| formula | symmetry | system | method | remark | surface formation energy [J m⁻²] | expt. |
|---|---|---|---|---|---|---|
| monoclinic FeCoNi | P2/m, no. 10 | (001) facet, d$_{slab}$ = 6.1 Å | SevenNet-l3i5 (machine-learned potential) | - | 1.9 | - |
| Ga3AsSb2 | P3m1 | (11-20) surface, 8.5 Å film | PET-MAD-S 1.6 (machine-learned potential) | - | 0.6 | - |
| tetragonal Na$_2$CdSnS$_4$ | I-42m, no. 121 | (001) facet, d$_{slab}$ = 13.1 Å | GGA-PBEsol | - | 0.7 | - |
| AuSn2 | Fm-3m | (111) surface, 3.9 Å film | revPBE | doubtful: it includes the strain energy of another functional's geometry | 0.3 | - |
| rhombohedral ScInO$_3$ | R-3, no. 148 | (0001) facet, d$_{slab}$ = 9.7 Å | GGA-PBE | - | 1.1 | - |
| trigonal Sc$_2$GaN$_3$ | P-3m1, no. 164 | (10-10) facet, d$_{slab}$ = 10.9 Å | GGA-PBEsol | doubtful: it includes the strain energy of another functional's geometry | 2.9 | - |
| Heusler TiRu$_2$Al | Fm-3m, no. 225 | (110) facet, d$_{slab}$ = 12.8 Å | LDA | doubtful: it includes the strain energy of another functional's geometry | 2.7 | - |
| quartz-type germanium oxide | - | (0001) facet, d$_{slab}$ = 7.5 Å | LDA | - | 1.0 | - |
| ramsdellite MnO2 | Pnma | (001) surface, 4.6 Å film | GGA-PBE | not the ground state | 0.6 | - |
| orthorhombic TiPdAlAs | Pmn2$_1$, no. 31 | (100) facet, d$_{slab}$ = 5.4 Å | PET-OMat-S (machine-learned potential) | - | 1.1 | - |
| MgO | Fm-3m | (001) surface, 8.3 Å film | rigid-ion Morse (force field) | - | 1.1 | surface energy = 1.2 J/m² (rock-salt, (001) face) |
| greenockite (cadmium(II) sulfide) | - | (11-20) facet, d$_{slab}$ = 8.4 Å | GGA-PBE | - | 0.3 | - |
| Ni3Sn4 | C2/m | (110) surface, 11.6 Å film | GGA-PBE | - | 1.0 | - |
| GePbCSn | R3m | (11-20) surface, 4.1 Å film | GGA-PBEsol | - | 0.6 | - |
| orthorhombic TaW$_2$ | Fmmm, no. 69 | (010) facet, d$_{slab}$ = 6.9 Å | PET-OMat-S (machine-learned potential) | - | 3.0 | - |
| tetragonal SrCu$_2$Sb$_2$ | P4/nmm, no. 129 | (100) facet, d$_{slab}$ = 6.8 Å | GGA-PBEsol | - | 0.7 | - |
| tetragonal ZrCd$_2$ | I4/mmm, no. 139 | (110) facet, d$_{slab}$ = 8.8 Å | GGA-PBEsol | - | 1.3 | - |
| IrSbS | Pmn21 | (100) surface, 3.8 Å film | LDA | - | 1.1 | - |
| hexagonal Ti$_3$Se$_4$ | P6$_3$/m, no. 176 | (0001) facet, d$_{slab}$ = 7.1 Å | GGA-PBE | - | 0.7 | - |
| trigonal PbSb$_2$O$_6$ (lead metaantimonate) | P-31m, no. 162 | (11-20) facet, d$_{slab}$ = 10.8 Å | WC | doubtful: it includes the strain energy of another functional's geometry | 1.2 | - |
| monoclinic Ge$_2$BiSbTe$_5$ | Cm, no. 8 | (010) facet, d$_{slab}$ = 9.3 Å | GGA-PBEsol | doubtful: it includes the strain energy of another functional's geometry | 0.3 | - |
| zinc-blende cadmium selenide | F-43m, no. 216 | (110) facet, d$_{slab}$ = 11.0 Å | PET-MAD-S 1.6 (machine-learned potential) | - | 0.4 | - |
| L12 NbZn3 | Pm-3m | (111) surface, 9.1 Å film | GGA-PBE | - | 1.8 | - |
| zinc-blende AlAs | F-43m | (110) surface, 18.2 Å film | GGA-PBE | - | 0.7 | - |